## Rb3Cu2PdF9 (C2)
r²SCAN+U results
electric field gradient V_zz at Cu: -22.5 ×10²¹ V/m²
EFG asymmetry (Cu): 0.68
unsigned quadrupole coupling constant (QCC) of Cu: 120 MHz
Cu NQR frequency ν_NQR (highest line): 64.3 MHz

## TlYHgF6 (P312)
r²SCAN shifted to the HSE06 gap results
refractive index at 589 nm (E ⊥ c): 1.63
real part of the refractive index for E ∥ c at 589 nm: 1.60

## RuPd2Pt8 (C2/m)
r2SCAN meta-GGA results
average volume per atom: 15.2 Å^3/atom

## Ta2NbZn (P2_1/m)
r2SCAN meta-GGA results
density of states at the Fermi level with spin-orbit coupling: 0.90 per eV per atom
cohesive energy including spin-orbit coupling: 5.74 eV per atom

## Sc3Hf3MnSb2 (P-62m)
r2SCAN meta-GGA results
closest Hf–Mn contact distance: 2.64 Å
closest Hf–Sb contact distance: 3.01 Å
closest Sc–Mn contact distance: 3.02 Å

## Ce3Pb5Sn2 (Cmmm)
r2SCAN meta-GGA results
calculated band gap with SOC: 0.00 eV

## BaCoRhGe2 (I-4m2)
r2SCAN meta-GGA results
shear elastic modulus: 41.1 GPa
tensile modulus: 102 GPa
Poisson ratio: 0.24
crystallographic density D_x: 7.17 g cm⁻³
hydrostatic bulk modulus: 62.2 GPa
Ranganathan–Ostoja-Starzewski anisotropy index: 0.89

## Y2ZnTiO6 (P2_1/c)
r2SCAN meta-GGA results
shear elastic modulus: 79.7 GPa
tensile modulus: 209 GPa
Poisson ratio: 0.31
crystallographic density D_x: 5.65 g cm⁻³
hydrostatic bulk modulus: 183 GPa
Ranganathan–Ostoja-Starzewski anisotropy index: 0.30

## AgCrTiS4 (P1)
r2SCAN meta-GGA results
E_f: -1.05 eV per atom

## C12H24CoN18O10 (P-1)
HSE06 hybrid DFT results
calculated minimum vertical gap between the valence and conduction bands: 3.70 eV

## Rb2Th2Se5 (Cmce)
r²SCAN+rVV10 results
unsigned quadrupole coupling constant (QCC) of Th: 453 MHz
Th NQR frequency ν_NQR (highest line): 130 MHz

## K2Cd2Te2S (C2/m)
r2SCAN meta-GGA results
r2SCAN band gap before spin-orbit correction: 2.11 eV